Simulation summary

* WSSe/antimonene vdW heterojunction: r2SCAN+rVV10 interface binding energy 13.7 meV/Å^2, interlayer distance d 3.73 Å, interface dipole Δ -0.0406 eV
* Bi₂Se₃/GeH vdW heterojunction: r2SCAN+rVV10 (remark: unreliable, as it has next to no gap) interface binding energy 8.64 meV/Å^2, interlayer distance d 2.66 Å, interface dipole Δ 0.00900 eV
* PtSTe/PtSeS vdW heterojunction: r2SCAN+rVV10 interface binding energy 15.8 meV/Å^2, interlayer distance d 3.50 Å, interface dipole Δ -0.415 eV
* PtO2 on SnS2: r2SCAN+rVV10 interface binding energy 15.1 meV/Å^2, interlayer distance d 2.98 Å, interface dipole Δ 0.113 eV
* ZrSe₂/MoSSe vdW heterojunction: r2SCAN+rVV10 interface binding energy 15.8 meV/Å^2, interlayer distance d 3.45 Å, interface dipole Δ 0.0908 eV
* MoO₃/WSi₂N₄ vdW heterojunction: r2SCAN+rVV10 (remark: unreliable, as it has next to no gap) interface binding energy 19.2 meV/Å^2, interlayer distance d 2.85 Å
* MoS2 on phosphorene: r2SCAN+rVV10 interface binding energy 19.1 meV/Å^2, interlayer distance d 3.40 Å, interface dipole Δ 0.0236 eV
* HfSSe on MoSeTe: r2SCAN+rVV10 (remark: unreliable, as it has next to no gap) interface binding energy 15.8 meV/Å^2, interlayer distance d 3.67 Å, interface dipole Δ 0.156 eV